* InGaZnO4 (amorphous, quench rate = 270 K/ps), Ga atom (bonded to 4 O; 2.35 Å from the defect) at interstitial H (charge -1; as H on metal; nearest metals Zn at 1.6 Å, In at 2.1 Å, Ga at 2.3 Å, Ga at 2.9 Å and Ga at 3.0 Å): HSE06 on r²SCAN geometries (remark: such values missed their lab check; a learned potential made the glass; usually not the lowest form at this charge) gallium-71 quadrupolar coupling C_Q 18.6 MHz